La2Pt4GaSi3 (space group P-4m2) by r²SCAN → occupation n_5d per La atom 2.2, normalized first moment of the occupied La 5d projected density of states about EF -2.93 eV, occupation n_4f per La atom 0.2, normalized first moment of the occupied La 4f projected density of states about EF -2.36 eV, occupation n_5d per Pt atom 8.9, normalized first moment of the occupied Pt 5d projected density of states about EF -4.07 eV
C7H7IO3 (space group P21/c) by r2SCAN+rVV10 → occupation n_2p per C atom 2.6, mean energy of the filled carbon 2p states measured from the valence band edge -5.09 eV, occupation n_1s per H atom 0.7, mean energy of the filled hydrogen 1s states measured from the valence band edge -5.46 eV, occupation n_2p per O atom 4.5, mean energy of the filled oxygen 2p states measured from the valence band edge -3.79 eV
NaLiMn2Br6 (space group R3) by r2SCAN+U+rVV10 → occupation n_3d per Mn atom 5.2, mean energy of the filled manganese 3d states measured from the valence band edge -3.02 eV, occupation n_4p per Br atom 5.7, mean energy of the filled bromine 4p states measured from the valence band edge -1.63 eV
Cs3PaNp2S6 (space group C2/m) by r2SCAN+rVV10 → occupation n_5p per Cs atom 5.9, normalized first moment of the occupied Cs 5p projected density of states about EF -10.51 eV, occupation n_6d per Pa atom 2.4, occupation n_5f per Pa atom 1.8, normalized first moment of the occupied Pa 5f projected density of states about EF -1.63 eV, occupation n_6d per Np atom 2.0
Sr3Al2SbO9 (space group P-3m1) by r²SCAN → occupation n_2p per O atom 5.2, normalized first moment of the occupied O 2p projected density of states about EF -2.29 eV
HfTaNiP (space group P21/m) by r²SCAN → occupation n_3p per P atom 3.7, normalized first moment of the occupied P 3p projected density of states about EF -4.98 eV
Hf5Ti (space group Imm2) by r²SCAN → occupation n_5d per Hf atom 3.1, normalized first moment of the occupied Hf 5d projected density of states about EF -1.69 eV, occupation n_3d per Ti atom 2.9, normalized first moment of the occupied Ti 3d projected density of states about EF -1.23 eV
Mg3In4Ga (space group C2/m) by r²SCAN → occupation n_5s per In atom 1.3, normalized first moment of the occupied In 5s projected density of states about EF -5.20 eV, occupation n_5p per In atom 2.4, normalized first moment of the occupied In 5p projected density of states about EF -3.16 eV, occupation n_4s per Ga atom 1.5, normalized first moment of the occupied Ga 4s projected density of states about EF -5.81 eV
SrCaAg3 (space group Cmcm) by r²SCAN → occupation n_4d per Ag atom 9.9, normalized first moment of the occupied Ag 4d projected density of states about EF -4.98 eV
Ca3Fe3N5 (space group P-1) by r²SCAN → occupation n_3d per Fe atom 6.2, mean energy of the filled iron 3d states measured from the valence band edge -3.74 eV, occupation n_2p per N atom 4.5, mean energy of the filled nitrogen 2p states measured from the valence band edge -3.47 eV
K2TlCdBr6 (space group P21/c) by r2SCAN+rVV10 → occupation n_3p per K atom 6.0, normalized first moment of the occupied K 3p projected density of states about EF -13.03 eV, occupation n_6s per Tl atom 1.6, normalized first moment of the occupied Tl 6s projected density of states about EF -4.85 eV, occupation n_6p per Tl atom 1.2, occupation n_4d per Cd atom 10
Mg6PdBi3 (space group P2_1/m) by r2SCAN+rVV10 → occupation n_4d per Pd atom 9.7, normalized first moment of the occupied Pd 4d projected density of states about EF -3.35 eV, occupation n_6s per Bi atom 1.9, normalized first moment of the occupied Bi 6s projected density of states about EF -10.80 eV, occupation n_6p per Bi atom 4.3, normalized first moment of the occupied Bi 6p projected density of states about EF -2.29 eV
UTl3 (space group Pm-3m) by r²SCAN → occupation n_6p per Tl atom 1.7, normalized first moment of the occupied Tl 6p projected density of states about EF -2.71 eV
Ca2Rh4PtSb3 (space group P-4m2) by r²SCAN → occupation n_5p per Sb atom 3.5, normalized first moment of the occupied Sb 5p projected density of states about EF -4.09 eV
Hf3NiIr2Zn2Al (space group Amm2) by r²SCAN → occupation n_3d per Zn atom 9.9, normalized first moment of the occupied Zn 3d projected density of states about EF -7.23 eV, occupation n_3p per Al atom 2.5, normalized first moment of the occupied Al 3p projected density of states about EF -3.39 eV
CoTeS (space group P3m1) by r2SCAN+rVV10 → occupation n_3p per S atom 4.5, normalized first moment of the occupied S 3p projected density of states about EF -3.95 eV
BaAuAl2 (space group R-3m) by r²SCAN → occupation n_5p per Ba atom 6.0, normalized first moment of the occupied Ba 5p projected density of states about EF -14.02 eV, occupation n_5d per Au atom 9.6, normalized first moment of the occupied Au 5d projected density of states about EF -5.62 eV, occupation n_3p per Al atom 2.6, normalized first moment of the occupied Al 3p projected density of states about EF -2.93 eV
TbIrGe2 (space group Immm) by r²SCAN → occupation n_5d per Tb atom 2.2, normalized first moment of the occupied Tb 5d projected density of states about EF -2.90 eV, occupation n_5d per Ir atom 8.1, normalized first moment of the occupied Ir 5d projected density of states about EF -3.14 eV, occupation n_4s per Ge atom 1.4, normalized first moment of the occupied Ge 4s projected density of states about EF -9.04 eV
Fr6H5F (space group C2/m) by r2SCAN+rVV10 → occupation n_1s per H atom 1.6, mean energy of the filled hydrogen 1s states measured from the valence band edge -0.65 eV, occupation n_2p per F atom 5.8, mean energy of the filled fluorine 2p states measured from the valence band edge -3.42 eV
Y5Co2 (space group C2/c) by r²SCAN → occupation n_4d per Y atom 2.1, normalized first moment of the occupied Y 4d projected density of states about EF -1.39 eV, occupation n_3d per Co atom 8.0, normalized first moment of the occupied Co 3d projected density of states about EF -1.64 eV
La4AsP2 (space group Cmcm) by r2SCAN+rVV10 → occupation n_5d per La atom 2.1, occupation n_4f per La atom 0.1, normalized first moment of the occupied La 4f projected density of states about EF -2.08 eV, occupation n_4s per As atom 1.5, normalized first moment of the occupied As 4s projected density of states about EF -10.54 eV, occupation n_4p per As atom 3.8
GeClF (space group P1) by r2SCAN+rVV10 → occupation n_2p per F atom 5.6, mean energy of the filled fluorine 2p states measured from the valence band edge -4.46 eV
HoCoSn (space group Pnma) by r²SCAN → occupation n_5d per Ho atom 2.3, normalized first moment of the occupied Ho 5d projected density of states about EF -2.25 eV, occupation n_3d per Co atom 7.8, normalized first moment of the occupied Co 3d projected density of states about EF -2.15 eV, occupation n_5s per Sn atom 1.3, normalized first moment of the occupied Sn 5s projected density of states about EF -7.99 eV
InTa4S8 (space group P6_3/mmc) by r²SCAN → occupation n_5s per In atom 1.9, normalized first moment of the occupied In 5s projected density of states about EF -2.97 eV, occupation n_5p per In atom 0.8, occupation n_5d per Ta atom 3.9, occupation n_3p per S atom 4.4, normalized first moment of the occupied S 3p projected density of states about EF -3.50 eV
NiPdF6 (space group R-3) by r2SCAN+U → occupation n_3d per Ni atom 8.1, mean energy of the filled nickel 3d states measured from the valence band edge -1.82 eV, occupation n_4d per Pd atom 7.6, mean energy of the filled palladium 4d states measured from the valence band edge -3.37 eV, occupation n_2p per F atom 5.6, mean energy of the filled fluorine 2p states measured from the valence band edge -2.97 eV
Hf2TiAgN (space group P4/mmm) by r²SCAN → occupation n_2p per N atom 4.1, normalized first moment of the occupied N 2p projected density of states about EF -5.50 eV
BaRuIrP2 (space group I-4m2) by r²SCAN → occupation n_3p per P atom 3.7, normalized first moment of the occupied P 3p projected density of states about EF -4.87 eV
LaMg6Sn2 (space group P4/mmm) by r²SCAN → occupation n_5d per La atom 2.3, normalized first moment of the occupied La 5d projected density of states about EF -2.02 eV, occupation n_4f per La atom 0.2, normalized first moment of the occupied La 4f projected density of states about EF -1.25 eV, occupation n_5s per Sn atom 1.6, normalized first moment of the occupied Sn 5s projected density of states about EF -7.65 eV
Hf4Ru2In5 (space group P2/m) by r²SCAN → occupation n_5p per In atom 2.2, normalized first moment of the occupied In 5p projected density of states about EF -3.00 eV
C7H5F2NO (space group P2_1/c) by r2SCAN+rVV10 → occupation n_2p per C atom 2.6, mean energy of the filled carbon 2p states measured from the valence band edge -4.78 eV, occupation n_1s per H atom 0.6, mean energy of the filled hydrogen 1s states measured from the valence band edge -6.09 eV, occupation n_2p per O atom 4.7, mean energy of the filled oxygen 2p states measured from the valence band edge -2.60 eV
BiIn3Te4 (space group Immm) by r2SCAN+rVV10 → occupation n_5p per In atom 1.5, occupation n_5s per Te atom 1.7, normalized first moment of the occupied Te 5s projected density of states about EF -11.57 eV, occupation n_5p per Te atom 4.3, normalized first moment of the occupied Te 5p projected density of states about EF -3.21 eV
double perovskite Ba2LuRuO6 by r²SCAN → occupation n_4d per Ru atom 5.6, mean energy of the filled ruthenium 4d states measured from the valence band edge -4.19 eV, occupation n_2p per O atom 5.0, mean energy of the filled oxygen 2p states measured from the valence band edge -2.61 eV